Simulation summary

Compound & Symmetry & System & Method & Remark & Result \\
\hline
SiS2 & P21/c & electrons & HSE06 + spin-orbit coupling & - & Seebeck coefficient at 900 K (doping 1e+18 per cm³) -664 μV/K; Seebeck coefficient at 900 K (doping 1e+19 per cm³) -468 μV/K; Seebeck coefficient at 900 K (doping 1e+20 per cm³) -285 μV/K; Seebeck coefficient at 900 K (doping 1e+21 per cm³) -141 μV/K \\
scandium platinum silicide (ScPt$_2$Si) & Cmcm, orthorhombic & - & r²SCAN & - & mean phonon frequency (Sc) 204 cm-1; mean phonon frequency (Pt) 107 cm-1; mean phonon frequency (Si) 331 cm-1 \\
Sr2SnSe3 & Immm & - & r²SCAN+rVV10 & - & nearest neighbours (Sn–Se) 3.06 Å; nearest neighbours (Sr–Se) 3.08 Å \\
In$_3$CuSb$_2$Te$_2$ & P-4m2, tetragonal & - & r²SCAN+rVV10 & - & percent change of axes for 1 percent of volume (a) 0.34; percent change of axes for 1 percent of volume (c) 0.33 \\
Bi$_2$Ni$_4$ZrHf$_2$Sb$_2$ & I-42m, tetragonal & at 600 kelvin & r²SCAN & - & lattice thermal conductivity (a) 3.6 W/(m K); lattice thermal conductivity (b) 3.6 W/(m K); lattice thermal conductivity (c) 3.6 W/(m K) \\
bismuth sulphide & C2/m, monoclinic & hole carriers & r²SCAN + spin-orbit coupling & The undoped crystal's own electrons and holes change the coefficient by 10 μV/K or more up to 10¹⁹ per cm³ at 600 K and up to 10²⁰ at 900 K, and the second set's often at heavier doping and lower temperature too. Those values, of which some even have their sign reversed, hang on the gap, and on giving electrons and holes the same relaxation time. r2SCAN usually makes a gap too narrow. HSE06 gives these bands a gap of 0.62 eV & Seebeck coefficient at 300 K (doping 1e+18 per cm³) 511 μV/K; Seebeck coefficient at 300 K (doping 1e+19 per cm³) 314 μV/K; Seebeck coefficient at 300 K (doping 1e+20 per cm³) 134 μV/K; Seebeck coefficient at 300 K (doping 1e+21 per cm³) 44 μV/K \\
zirconium nitride bromide & R-3m, rhombohedral & at 600 kelvin & r²SCAN+rVV10 & - & lattice thermal conductivity within one 100 nm grain (a) 6.9 W/(m K); lattice thermal conductivity within one 100 nm grain (b) 6.9 W/(m K); lattice thermal conductivity within one 100 nm grain (c) 0.49 W/(m K) \\
ZrV3O9 & Cc & - & r²SCAN+U & - & vibrational free energy (50 K) 71 meV/atom; vibrational free energy (100 K) 69 meV/atom; vibrational free energy (200 K) 58 meV/atom; vibrational free energy (298 K) 39 meV/atom; vibrational free energy (600 K) -52 meV/atom; vibrational free energy (1000 K) -228 meV/atom \\